Calculated properties

compound & functional & remark & log10 of the high-pressure rate constant in s⁻¹ (200 °C) & log10 of the high-pressure rate constant in s⁻¹ (300 °C) & log10 of the high-pressure rate constant in s⁻¹ (400 °C) \\
\hline
gas-phase reaction SiH3(iBu) → SiH4 + Me2C=CH2 & transition-state theory on ωB97M-V//PBE0-D3(BJ) & not checked against measurements & -20.6 & -14.8 & -10.8 \\